Simulation summary

Formula & Space group & Case & Theory & VBM depth below vacuum [eV] & lab value \\
\hline
TlRb$_{3}$I$_{4}$(01-18) slab & #166 & - & r²SCAN+rVV10 & 5.5 & - \\
ZrCa$_{2}$S$_{4}$(201) slab & #65 & - & r²SCAN+rVV10 & 5.6 & - \\
TaFeO$_{4}$(100) slab & #26 & - & r2SCAN & 7.3 & - \\
AlSi$_{3}$C$_{3}$N(11-20) slab & #156 & - & r2SCAN & 5.1 & - \\
GdFeO3-type ZrBaS$_{3}$(100) slab & - & - & r²SCAN+rVV10 & 6.2 & - \\
AlInBeSiN$_{4}$(010) slab & #7 & - & r2SCAN & 5.7 & - \\
Li7SbSe2 & I4/mmm & (103) surface & r2SCAN & 2.8 & - \\
Ga2GeS & I-42d & (110) surface & r²SCAN+rVV10 & 5.1 & - \\
MgY$_{2}$S$_{4}$(001) slab & #119 & - & r²SCAN+rVV10 & 6.4 & - \\
3C-SiC(110) slab & - & - & r2SCAN & 5.7 & SiC (cubic, F-43m): ionisation energy = 7 eV (photoemission threshold) \\
MnS(011) slab & #72 & - & r2SCAN & 5.4 & - \\
Be$_{4}$SiN$_{4}$(010) slab & #25 & - & r2SCAN & 5.1 & - \\
Nb$_{3}$CaO$_{6}$(101) slab & #71 & - & r2SCAN & 3.2 & - \\
CuH(21-30) slab & #186 & - & r2SCAN & 4.4 & - \\
ThPt$_{2}$O$_{4}$(211) slab & #88 & - & r2SCAN & 4.3 & - \\
Cd$_{4}$Hg$_{3}$Te$_{6}$I$_{2}$(11-20) slab & #156 & - & r²SCAN+rVV10 & 5.5 & - \\
Ga$_{3}$In$_{2}$Cu$_{3}$P$_{2}$S$_{6}$(001) slab & #115 & - & r²SCAN+rVV10 & 5.0 & - \\
AlNiO$_{2}$(100) slab & #11 & - & r²SCAN+U & 4.7 & - \\
Ba2ReO4 & I4/mmm & (001) surface & r2SCAN & 1.3 & - \\
FePTe(100) slab & #14 & spin-paired calculation & r2SCAN & 5.1 & - \\
Mn$_{4}$SiTe$_{2}$(001) slab & #139 & - & r²SCAN+rVV10 & 5.0 & - \\
chalcopyrite BeSiP$_{2}$(110) slab & - & - & r2SCAN & 5.8 & - \\
AlPO$_{4}$(100) slab & #80 & - & r2SCAN & 7.8 & - \\
Ge$_{3}$N$_{4}$(001) slab & #11 & - & r2SCAN & 4.4 & - \\
stannite HgCu$_{2}$SiTe$_{4}$(001) slab & #121 & - & r²SCAN+rVV10 & 4.8 & - \\
Pa$_{2}$BiS$_{6}$(1-10) slab & #2 & - & r²SCAN+rVV10 & 5.0 & - \\
Be$_{2}$PN$_{3}$(100) slab & #36 & - & r2SCAN & 6.5 & - \\
Ni$_{4}$CuO$_{5}$(310) slab & #87 & - & r²SCAN+U & 4.5 & - \\
brookite TiO$_{2}$(021) slab & - & - & r2SCAN & 7.7 & TiO2 (phase not stated): ionisation energy = 7.3 eV \\
SrNaAs(001) slab & #129 & - & r2SCAN & 2.4 & - \\
Zn2SiO4 & Fddd & (111) surface & r2SCAN & 6.1 & - \\
Al$_{12}$Ni$_{7}$Na$_{10}$O$_{36}$(001) slab & #12 & - & r2SCAN & 1.6 & - \\